With LAK on r2SCAN geometries, we obtain for an In atom (bonded to 5 O at 2.12 to 2.22 Å) in amorphous indium-zinc oxide (5:1 In:Zn) (pristine structure from quench run 4) (remark: such values missed their lab check, which had only other elements; a learned potential made the glass) a ¹¹⁵In NQCC (C_Q) of 201 MHz.

With HSE06 on r2SCAN+rVV10 geometries, we obtain for polar orthorhombic (Pca21) ZrO2 with Y on 6.25% of the cation sites and Mo on 3.12% of the cation sites (stress-free, one quasi-random Zr29Y2MoO64 cell, uniform polarization reversal through the tetragonal structure) (remark: not checked against measurements) an energy barrier to polarisation reversal, ΔEb of 23.1 meV per formula unit.

Calculations on the Fᵢ–Cᵢ pair in 4H-SiC (energetically preferred configuration in each charge state) with r2SCAN meta-GGA (remark: not checked against measurements) yield a relaxation volume in charge state -2 with the Fermi level at the valence band maximum of 18.3 Å³, a relaxation volume for q = -2, EF at the CBM of 17.6 Å³, a strain derivative of the defect formation energy, dE_f/dε, for biaxial tension in the (001) plane, q = -2, EF at the VBM of -497 meV/%, a strain sensitivity of the defect formation energy under [100] uniaxial tensile stress, signed minimum over orientations (q = -2, Fermi level at VBM) of -270 meV/% and a maximum strain derivative of the defect formation energy over orientations, uniaxial tension along [100], charge state -2, Fermi level at the VBM of -163 meV/%.

With ωB97X-D3(BJ), we obtain for gaseous La(NH2)(NEtMe)2⁻ (doublet, anion of: amidobis(ethylmethylamido)lanthanum) a shortest central atom–ligand distance d(La–N) of 2.343 angstrom, a longest La–N distance from the central atom to a ligand of 2.354 angstrom, a smallest angle between two La–N bonds at the same La atom of 103 degrees and a largest ∠N–La–N of 113 degrees.

Calculations on the aqueous cleavage of the Si-N bond of SiCl(OH)2-NHSiH3 (a cluster model of nitride with leftover Cl) by HF2⁻ (3 additional explicit H₂O, etchant at 1 mol L⁻¹, associative reaction path) with LC-ωPBE-D3(BJ)/SMD//B3LYP-D4 (remark: this method missed its lab check) yield a relative Gibbs energy of the pre-reactive complex (25 °C, separated reactants as zero) of 9.4 kJ mol⁻¹, a Gibbs free energy of the intermediate (adduct) relative to the separated reactants at 25 °C of -0.4 kJ mol⁻¹, a free energy of the second transition state (Si–N bond breaking) relative to the isolated reactants at 25 °C of 6.9 kJ mol⁻¹ and a ΔG of the product complex vs. separated reactants (25 °C) of -36.4 kJ mol⁻¹.

With r2SCAN meta-GGA, we obtain for an O atom (bonded to 3 Ga; 2.91 Å from the defect) at an O vacancy (charge +2; the missing O was bonded to 3 Ga; nearest metals Ga at 1.8 Å, Ga at 2.1 Å, Ga at 2.4 Å, Ga at 2.8 Å and Ga at 3.3 Å) in amorphous form of Ga₂O₃ (remark: such values missed their lab check; a learned potential made the glass; the structure isn't a minimum in HSE06; includes a lasting rearrangement of the glass) a ¹⁷O quadrupolar coupling constant C_Q of 5.35 MHz and an asymmetry ηQ of the quadrupole coupling tensor of 0.30.

With r2SCAN meta-GGA, we obtain for an O vacancy near the interface of amorphous La2O3 on amorphous HfO2 (2.3 Å into the amorphous La2O3 from interface 1, at a site bonded to 4 La) (remark: one site in one model; a lower electronic state wasn't relaxed; includes a wider rearrangement of the stack; the same calculation in HSE06 missed its lab check) a disproportionation energy U_eff for 2 D^q → D^(q+1) + D^(q−1), q = 0 of 0.31 eV.

Calculations on N diffusion along the Σ17 (410)[001] symmetric tilt grain boundary in fcc Cu with RPBE (remark: the same calculation in r2SCAN missed its lab check) yield a segregation energy from the Cu lattice interior, most stable bulk site as reference (negative = stable segregation) of -0.84 eV.